HSE06 (partly with r2SCAN force constants) + T-matrix and Boltzmann transport run on 3C-silicon carbide in No. 216, Fe at the C position (Fe_C), q = +1, S = 1/2, Fe displaced into an interstitial-vacancy-like configuration, defect density 1e20 cm⁻³, without electron-phonon scattering (remark: the same calculation in r2SCAN missed its lab check on dopants that give free carriers; the defect's scattering is probably a little low; leaves out scattering by the defect's spin or reorientation; may not be converged in the phonon mesh; from a small supercell, whose images affect the defect strongly) finished: phonon thermal conductivity at 300 K with defect-induced force-constant changes but no mass difference = 205 W m⁻¹ K⁻¹